Computed values

[HISS] a Si vacancy near the interface of nitrided SiO2 on the polar faces of 4H-SiC, 6.4 Å into the 4H-SiC from interface 2, the C face, (000-1), of 4H-SiC against nitrided SiO2, at a site bonded to 4 C (remark: one site in one model; the defect moves or rebonds away from this site; the same calculation in HSE06 missed its lab check): effective U for charge state +1 = 0.78 eV, effective U for charge state 0 = -0.35 eV, effective U for charge state -1 = 0.82 eV
[HSE06] monoclinic HfO2, complex of a fluorine interstitial defect and a niobium-on-hafnium substitution (F_i–Nb_Hf), charge -2, spin 1, about C1 symmetry, nucleus: Hf with 7 O at 2.07 to 2.23 Å, 3.47 Å from the atom with the most spin (remark: hardly checked against measurements for such a metal; the isotropic part lacks core polarization): smallest-magnitude principal value of the ¹⁷⁷Hf hyperfine tensor = 5.78 MHz, principal component of A(¹⁷⁷Hf) with the second-largest magnitude = 6.18 MHz, largest-magnitude principal value of the ¹⁷⁷Hf hyperfine tensor = 6.63 MHz
[RPBE//rev-vdW-DF2] the reaction Rh(MeCp)(chd)(g) + 12 HCOOH(g) → Rh(s) + 24 CO(g) + 39/2 H2(g), chd: 1,3-cyclohexadiene (remark: this method missed its lab check, putting depositions too far uphill): ZPE-uncorrected reaction energy (electronic energies only) = 25.02 eV, Δ_rG at 200 °C, p_i = 1 bar for every gas = -0.35 eV, Δ_rG at 300 °C, p_i = 1 bar for every gas = -4.57 eV, Δ_rG at 400 °C, p_i = 1 bar for every gas = -8.83 eV
[LAK on r2SCAN geometries] amorphous indium gallium zinc oxide with an atomic ratio of In:Ga:Zn = 10:1:1, O atom (neighbours Ga at 1.82 Å (which has 4 O), In at 2.08 Å (4 O), In at 2.17 Å (5 O); 2.42 Å from the defect) at an O vacancy (charge +2; the missing O was bonded to 3 In and 1 Ga; nearest metals Ga at 2.2 Å, In at 2.3 Å, In at 2.8 Å and Ga at 3.9 Å) (remark: such values missed their lab check; a learned potential made the glass; includes a lasting rearrangement of the glass): ¹⁷O QCC (C_Q) = 5.74 MHz, quadrupolar asymmetry parameter η_Q = 0.09
[r2SCAN ΔSCF on r2SCAN+rVV10 geometries] dried a-SiO2 with strained, exposed Si atoms and 1.4 free OH groups per nm², C atom (bonded to 3 H and C; 3.8 Å above the adsorbate-free surface's top heavy atom; one of 2 alike) of intact adsorbed SiH2(NEt2)2, adsorbed at an areal density of 0.69/nm² (remark: not checked against measurements; one small patch, and a learned potential made the glass; the surface is metastable, as it has a lower form; at best metastable, as a reacted form is lower): shift in C 1s core-electron binding energy from that of C bonded to 3 H and C in gas-phase SiH2(NEt2)2 = 1.06 eV, initial-state part of the C 1s shift (relative to C bonded to 3 H and C in gaseous SiH2(NEt2)2) = 1.51 eV, final-state (screening) part of the C 1s shift (relative to C bonded to 3 H and C in gaseous SiH2(NEt2)2) = -0.45 eV
[r2SCAN] CuAu-I ordered InGaAs2 (space group P-4m2), complex of a gallium vacancy and a tellurium-on-arsenic substitution (V_Ga–Te_As), ordered model with indium and gallium on alternate (001) planes (actual alloy mostly disordered), defect charge -2: average Bader charge of 2 As atoms 2.8 Å from the defect center = -0.55 e, atoms-in-molecules (AIM) charge of one arsenic atom 2.9 Å from the defect's center = -0.54 e, atoms-in-molecules (AIM) charge of one gallium atom 3.4 Å from the defect's center = 0.65 e, average Bader charge of 2 In atoms 3.4 Å from the defect center = 0.69 e, average Bader charge of 2 In atoms 4.2 Å from the defect center = 0.68 e, average Bader charge of 2 As atoms 4.3 Å from the defect center = -0.70 e
[r2SCAN] amorphous In-Zn oxide (In:Zn = 5:1), O atom (bonded to 4 In at 2.08 to 2.47 Å), defect-free, quenched sample 6 (remark: such values missed their lab check; a learned potential made the glass): ¹⁷O QCC (C_Q) = -3.34 MHz, quadrupolar asymmetry parameter η_Q = 0.51
[optB86b-vdW on r2SCAN geometries] NbSi2 (space group P6222), vacancy-assisted iron migration, replacing niobium, with a niobium-site vacancy as its partner (remark: not checked against measurements): solute–vacancy binding energy (positive = attractive) = 0.30 eV
[PBEsol] single Ti adatom on the Si-terminated (110) surface of C49-TiSi2, terminating atoms displaced, lowest energy found at the periodicity of the truncated bulk (remark: not checked against measurements; its lowest form is Si vacancy plus Ti on Si's site plus 2 × Si adatom; a lower form of the defect may exist; uses lower magnetic states in which it wasn't relaxed; another, rearranged cut of this plane is lower; this form of the face wouldn't be stable in equilibrium): effective energy of formation at 300 °C with respect to the bulk stoichiometric crystal = 0.21 eV
[DD-PBE0 on HSE06 geometries] AlN, complex of a zirconium-on-aluminum substitution and a carbon-on-nitrogen substitution (Zr_Al–C_N), charge -1, spin 1/2, about Cs symmetry, nucleus: N with 4 Al at 1.89 to 1.91 Å, 3.52 Å from the atom with the most spin: C_Q(¹⁴N) = -0.14 MHz, spin density integrated over the atom's Voronoi cell = 0.018 electrons
[r2SCAN+rVV10] hydroxylated anatase TiO2(001) surface (4.7 terminal OH/nm²), O atom (in C4H11O3Ti; bonded to H and Ti; accepting an H bond from O, donating an H bond to O) of the adsorbed product of the step O-Ti(OEt)3* + H2O → O-Ti(OH)(OEt)2* + EtOH (earlier: Ti(OEt)4 monomer binds at O-H and loses OEt as EtOH), adsorbed at an areal density of 0.78/nm² (remark: the real surface's full reconstruction is left out; the product may have lower forms): length of the O–H bond = 0.98 angstrom, length of the O–Ti bond = 1.81 angstrom, H-bond distance as acceptor, measured to the H on the donor O = 1.99 angstrom, r(H···O) as hydrogen-bond donor = 1.80 angstrom, vertical offset Δz from the highest non-H atom of the pre-adsorption surface = 1.4 angstrom
[r2SCAN+rVV10] 1T-ZrS2 monolayer, free-standing, with adjacent upper-face and lower-face S vacancies at minimum separation and one Ti atom, at its final position after adsorption: Bader charge on the Ti atom = 1.27 e, Hirshfeld spin population of Ti, N↑ − N↓ = 0.18 μ_B
[ωB97X-V] the gas-phase addition MoO2(acac)2 + SiH2Cl2 → MoO(SiH2ClO)(acac)2Cl, acac: acetylacetonate: Mo Hirshfeld charge (product) = 0.97 e, Si Hirshfeld charge (product) = 0.40 e
[r2SCAN] Pt2Al3 (space group P-3m1), C at a vacancy of Pt near Pt on Al's site, replacing a single Al atom at Wyckoff position 2d: relaxation volume in a 180-site supercell = -4.6 Å³, distance from the point-defect atom to the closest aluminum atom = 1.96 angstrom, QTAIM charge of the C defect atom = -2.36 e
[rev-vdW-DF2] N2O* → N2* + O* on Mo(110) already carrying 4.5 × 10¹⁴ N(CH3)2/cm², lateral cell area: 1.12 nm² (remark: this method missed its lab check on clean surfaces' barriers; the barrier may be far too high, as the path may not begin at the reactant's lowest pose; the barrier may be far too high, as the top wasn't joined to the reactant; any barrier to entering the layer is left out; no saddle, as the path falls straight to the products): peak energy of the proposed reaction pathway with respect to the gaseous reactant = -2.00 eV
[r2SCAN+rVV10 on r2SCAN geometries] an extra Ag atom in amorphous ZrSiO4, charge -1, Fermi level at mid-gap, mean over cells' lowest sites (remark: not checked against measurements; a learned potential made the glass): E_sol vs. bulk Ag = 3.32 eV, E_sol vs. isolated Ag atom = 0.15 eV